HfTiC2 in P4/mmm by DFT-r2SCAN => total DOS at the Fermi energy calculated with SOC 0.13 per eV per atom, cohesive energy with SOC 7.44 eV atom⁻¹
monoclinic In3Ir2La2 in C2/m by DFT-r2SCAN => total DOS at the Fermi energy calculated with SOC 0.54 per eV per atom
monoclinic Ag2Au3Mg2 in C2/m by DFT-r2SCAN => total DOS at the Fermi energy calculated with SOC 0.25 per eV per atom
tetragonal Al2Co3IrMn2 in P-4m2 by DFT-r2SCAN => total DOS at the Fermi energy calculated with SOC 0.42 per eV per atom, cohesive energy with SOC 4.70 eV atom⁻¹
Ca2Au4InGe3 in P-4m2 by DFT-r2SCAN => total DOS at the Fermi energy calculated with SOC 0.36 per eV per atom
hexagonal AlAu6Zn in P-6m2 by DFT-r2SCAN => total DOS at the Fermi energy calculated with SOC 0.29 per eV per atom
monoclinic SbSe5Y6 in C2/m by r2SCAN+rVV10 => total DOS at the Fermi energy calculated with SOC 0.43 per eV per atom
orthorhombic AlHfPd in Pnma by DFT-r2SCAN => total DOS at the Fermi energy calculated with SOC 0.56 per eV per atom
orthorhombic GaLi2NaSb2 in Pmc2_1 by DFT-r2SCAN => total DOS at the Fermi energy calculated with SOC 0.01 per eV per atom
orthorhombic La2Pd5Pt5 in Pmmm by DFT-r2SCAN => total DOS at the Fermi energy calculated with SOC 0.72 per eV per atom
tetragonal CrHfN in P4/nmm by DFT-r2SCAN => total DOS at the Fermi energy calculated with SOC 0.45 per eV per atom, cohesive energy with SOC 5.97 eV atom⁻¹
La2Ni4ZnSn3 in P-4m2 by DFT-r2SCAN => total DOS at the Fermi energy calculated with SOC 0.68 per eV per atom
tetragonal Ga2Hf2Pt in P4/mbm by DFT-r2SCAN => total DOS at the Fermi energy calculated with SOC 0.26 per eV per atom
Hf3Ir2Si3 in Cmcm by DFT-r2SCAN => total DOS at the Fermi energy calculated with SOC 0.49 per eV per atom, cohesive energy with SOC 6.64 eV atom⁻¹
K2CdNpO6 in Fm-3m by DFT-r2SCAN => total DOS at the Fermi energy calculated with SOC 0.54 per eV per atom
YRh4Sn6 in I-42m by DFT-r2SCAN => total DOS at the Fermi energy calculated with SOC 0.44 per eV per atom
tetragonal IrSr2Zn7 in P-4m2 by DFT-r2SCAN => total DOS at the Fermi energy calculated with SOC 0.51 per eV per atom
tetragonal Ge2Ni2PdPt in P4mm by DFT-r2SCAN => total DOS at the Fermi energy calculated with SOC 0.18 per eV per atom
monoclinic Pt2Ti4Zn5 in P2/m by DFT-r2SCAN => total DOS at the Fermi energy calculated with SOC 0.51 per eV per atom, cohesive energy with SOC 3.75 eV atom⁻¹
Sr2ReO3N in Cmcm by DFT-r2SCAN => total DOS at the Fermi energy calculated with SOC 0.29 per eV per atom
HfV6Ga6 in Immm by DFT-r2SCAN => total DOS at the Fermi energy calculated with SOC 0.55 per eV per atom
rhombohedral Pt3Te8 in R-3 by r2SCAN+rVV10 => total DOS at the Fermi energy calculated with SOC 0.52 per eV per atom
hexagonal CaPdSb in P-6m2 by DFT-r2SCAN => total DOS at the Fermi energy calculated with SOC 0.35 per eV per atom
SrPt2Zn2 in I4/mmm by DFT-r2SCAN => total DOS at the Fermi energy calculated with SOC 0.36 per eV per atom
tetragonal CaPt5Sc4 in P4/mmm by DFT-r2SCAN => total DOS at the Fermi energy calculated with SOC 0.49 per eV per atom, cohesive energy with SOC 5.61 eV atom⁻¹
tetragonal Hg2Na3 in P4_2/mnm by DFT-r2SCAN => total DOS at the Fermi energy calculated with SOC 0.34 per eV per atom
orthorhombic Bi3Ce2Pb3 in Pmmm by r2SCAN+rVV10 => total DOS at the Fermi energy calculated with SOC 0.72 per eV per atom
hexagonal MnSb5U3 in P6_3/mcm by DFT-r2SCAN => total DOS at the Fermi energy calculated with SOC 0.64 per eV per atom
rhombohedral Ba3GaPt8 in R3m by DFT-r2SCAN => total DOS at the Fermi energy calculated with SOC 0.32 per eV per atom
orthorhombic IrLa3S2 in Immm by r2SCAN+rVV10 => total DOS at the Fermi energy calculated with SOC 0.62 per eV per atom, cohesive energy with SOC 6.09 eV atom⁻¹
CoIrZnGa in F-43m by DFT-r2SCAN => total DOS at the Fermi energy calculated with SOC 0.23 per eV per atom
orthorhombic Hf6IrRu5 in Immm by DFT-r2SCAN => total DOS at the Fermi energy calculated with SOC 0.36 per eV per atom, cohesive energy with SOC 6.98 eV atom⁻¹